Calculations on the (101) surface plane of tetragonal Mn2LaSi2 [I4/mmm, #139] (7.4 Å slab) with PBEsol yield a workfunction of 4.44 eV. With PBEsol, we obtain for a N-on-O substitution (5-fold site) in orthorhombic RuSrO3 [Imma, #74] (1 out of 18) a density of states N(E) averaged over approximately EF ± 0.4 eV of 0.483 states/eV per atom, a spin polarization near the Fermi level of -22.00 %, a total spin magnetic moment of the cell of 7.889 μ_B and a maximum spin magnetic moment on a single atom of 0.945 μ_B. Calculations on the (11-20) surface of VGe2Sb [R3m] (5.4 Å film) with PBE yield a density of states N(E) averaged over approximately EF ± 0.2 eV of 0.496 states/eV per atom. With PW91, we obtain for a (111) slab of Fe (t ≈ 8 Å, outermost Fe atoms replaced with Ni) a net spin moment of 2.21 μB/atom.